| crystal | system | method | remark | result |
|---|---|---|---|---|
| slab model of the orthorhombic Pca21 ZrO2 (010) surface (free-standing, 6 cation layers) | polar axis ∥ c, adsorbate-free | r2SCAN+rVV10 | not checked against measurements | polar displacement in the film's middle as a share of the bulk's (along the bulk's direction) 112 %; polar displacement of the cations relative to the anions in the film's middle (in-plane magnitude) 0.323 Å; polar displacement of the cations relative to the anions in the film's middle (out-of-plane magnitude) 0.000 Å |
| slab model of the orthorhombic Pca21 HfO2 (101) surface (free-standing, 6 cation layers) | P_s along c, 1 × (OH⁻ on the + face, H⁺ on the − face) adsorbed per cell of area 36 Å² | r2SCAN+rVV10 | not checked against measurements | polar displacement in the film's middle as a share of the bulk's (along the bulk's direction) 112 %; polar displacement of the cations relative to the anions in the film's middle (in-plane magnitude) 0.222 Å; polar displacement of the cations relative to the anions in the film's middle (toward the positive face) 0.234 Å |
| a free-standing (11-20) film of 10 cation layers cut from wurtzite (P63mc) AlN | with 1 NH3 taken up on each face per 27 Å² cell | r2SCAN+rVV10 | not checked against measurements | polar displacement in the film's middle as a share of the bulk's (along the bulk's direction) 100 %; polar displacement of the cations relative to the anions in the film's middle (in-plane magnitude) 0.588 Å; polar displacement of the cations relative to the anions in the film's middle (out-of-plane magnitude) 0.000 Å |
| slab model of the orthorhombic Pca21 Hf0.5Zr0.5O2 (100) surface (free-standing, 6 cation layers) | P ∥ c, alternating Hf/Zr planes, 2 O_ads (peroxo) per face per 26 Å² | r2SCAN+rVV10 | not checked against measurements | polar displacement in the film's middle as a share of the bulk's (along the bulk's direction) 88 %; polar displacement of the cations relative to the anions in the film's middle (in-plane magnitude) 0.254 Å; polar displacement of the cations relative to the anions in the film's middle (toward the positive face) 0.006 Å |
| a free-standing (10-10) film of 5 cation layers cut from wurtzite (P63mc) GaN | bare | r2SCAN+rVV10 | not checked against measurements | polar displacement in the film's middle as a share of the bulk's (along the bulk's direction) 101 %; polar displacement of the cations relative to the anions in the film's middle (in-plane magnitude) 0.645 Å; polar displacement of the cations relative to the anions in the film's middle (out-of-plane magnitude) 0.000 Å |
| freestanding (10-10)-oriented film of wurtzite ZnO (P63mc, 6 cation layers thick) | ε_xx = ε_yy = +2%, clean slab | r2SCAN+rVV10 | not checked against measurements | polar displacement in the film's middle as a share of the bulk's (along the bulk's direction) 101 %; polar displacement of the cations relative to the anions in the film's middle (in-plane magnitude) 0.669 Å; polar displacement of the cations relative to the anions in the film's middle (out-of-plane magnitude) 0.001 Å |